According to PW91, Ta2Nb2CN3 (P-6m2) (+1.6% biaxial strain in the (0001) plane) (remark: doubtful) has a density of states within about 0.2 eV of the Fermi level of 0.393 states/eV per atom. According to PBE+D3(BJ), NbSe2 (R3m) (at 8 GPa) has a density of states within about 0.2 eV of the Fermi level of 0.781 states/eV per atom and a mean Fermi velocity of 2.832 10⁵ m/s. At the r2SCAN level, AuIn (P4/mmm) shows a density of states within about 0.2 eV of the Fermi level of 0.261 states/eV per atom and a mean Fermi velocity of 13.52 10⁵ m/s. According to WC, LaPt (Cmcm) has a density of states within about 0.2 eV of the Fermi level of 0.726 states/eV per atom and a mean Fermi velocity of 5.490 10⁵ m/s. According to r2SCAN, Nb2W2Mo (Cm) (-3% biaxial strain in the (001) plane) has a density of states within about 0.2 eV of the Fermi level of 0.474 states/eV per atom, an energy relative to the unstrained cell of 28.44 meV/atom and a mean in-plane stress, positive in tension of -9.202 GPa. At the PBE level, PtCuAl (I4mm) (at 6 GPa) shows a density of states within about 0.2 eV of the Fermi level of 0.360 states/eV per atom and a mean Fermi velocity of 8.137 10⁵ m/s. According to PBE, FeCoCu (P3m1) has a density of states within about 0.2 eV of the Fermi level of 1.051 states/eV per atom, a mean Fermi velocity of 2.690 10⁵ m/s, a spin polarisation near the Fermi level of -38.30 % and a largest spin moment on one atom of 2.041 μB. According to PBEsol, In3Ga2AsSb4 (R3m) (-1.6% biaxial strain in the (0001) plane) has a density of states within about 0.2 eV of the Fermi level of 0.074 states/eV per atom, an energy relative to the unstrained cell of 4.893 meV/atom and a mean in-plane stress, positive in tension of -1.568 GPa. At the PBE+D3(BJ) level, NbSn2Se6 (C2/m) (on the lattice of NbPt2Se6) shows a density of states within about 0.2 eV of the Fermi level of 0.290 states/eV per atom. According to PBE, Zr4C3N (R-3m) (+0.8% biaxial strain in the (10-10) plane) has a density of states within about 0.2 eV of the Fermi level of 0.170 states/eV per atom, an energy relative to the unstrained cell of 2.466 meV/atom and a mean in-plane stress, positive in tension of 3.925 GPa. At the PBE level, an ultrathin sheet of Cu2Sb2Se5 (+1% biaxial strain in its plane) shows a density of states within about 0.2 eV of the Fermi level of 0.662 states/eV per atom, an energy relative to the unstrained cell of 1.110 meV/atom and a mean in-plane stress, positive in tension of 1.415 N/m. According to LDA, HfN (P63/mmc) (at 5 GPa, started as NiAs type) has a density of states within about 0.2 eV of the Fermi level of 0.380 states/eV per atom. According to PBE, FePtMn2 (F-43m) has a density of states within about 0.2 eV of the Fermi level of 1.121 states/eV per atom, a mean Fermi velocity of 1.962 10⁵ m/s, a spin polarisation near the Fermi level of 32.38 % and a largest spin moment on one atom of 2.929 μB. At the vdW-DF2 level, Au5Bi (R32) shows a density of states within about 0.2 eV of the Fermi level of 0.352 states/eV per atom. At the r2SCAN level, Ga2NAs (P3m1) (+2.4% biaxial strain in the (0001) plane) shows a density of states within about 0.2 eV of the Fermi level of 0.115 states/eV per atom. At the optB88-vdW level, Y2Al2GeSi (Amm2) shows a density of states within about 0.2 eV of the Fermi level of 0.275 states/eV per atom. At the vdW-DF-C09 level, Pd4GeSn (P-6m2) shows a density of states within about 0.2 eV of the Fermi level of 0.464 states/eV per atom. According to PBEsol, CrMoN2 (P-3m1) (+1% biaxial strain in the (0001) plane) has a density of states within about 0.2 eV of the Fermi level of 0.666 states/eV per atom, a mean Fermi velocity of 4.384 10⁵ m/s, an energy relative to the unstrained cell of 3.791 meV/atom and a mean in-plane stress, positive in tension of 6.817 GPa. At the PBE level, Ag (metallic silver) (Fm-3m) (-1.5% uniaxial strain along [110]) shows a density of states within about 0.2 eV of the Fermi level of 0.261 states/eV per atom and a mean Fermi velocity of 14.21 10⁵ m/s. According to revPBE, Ru (Im-3m) has a density of states within about 0.2 eV of the Fermi level of 2.064 states/eV per atom and a mean Fermi velocity of 3.556 10⁵ m/s. According to PBEsol, Pb2SbVO6 (Amm2) has a density of states within about 0.2 eV of the Fermi level of 0.296 states/eV per atom, a spin polarisation near the Fermi level of 83.37 % and a largest spin moment on one atom of 1.357 μB. At the LDA level, NbMoTe4 (P-6m2) shows a density of states within about 0.2 eV of the Fermi level of 0.568 states/eV per atom. According to PBEsol, MnIn2TiO6 (P-6m2) (on the lattice of CoIn2TiO6) has a density of states within about 0.2 eV of the Fermi level of 0.304 states/eV per atom, a spin polarisation near the Fermi level of 2.77 % and a largest spin moment on one atom of 3.211 μB. At the PBE level, TaWN2 (P-6m2) shows a density of states within about 0.2 eV of the Fermi level of 0.422 states/eV per atom and a mean Fermi velocity of 5.386 10⁵ m/s.